PBEsol ΔSCF on r²SCAN+rVV10 geometries gives a surface Cu atom (bonded to 7 Cu, and to Si of the adsorbate; level with the adsorbate-free surface's top heavy atom; one of 2 alike) beside the adsorbed product of the step SiH2Cl2 → SiH2Cl* + Cl* on clean Cu(110) (areal coverage of 0.93 per square nanometer) (remark: its lab check passed, but had no case like this; the product may have lower forms) an E_B(Cu 2p3/2) (E_F = 0, calibrated to one experimental line) of 932.57 eV and a Cu 2p3/2 CLS relative to the substrate component of -0.24 eV.